Computed values

La5Ag2Sn in I4/mcm, neutral Sn vacancy, 32-atom cell, from the pure elements
functional: PET-OMAD-S (machine-learned potential)
ΔEf: 2.83 eV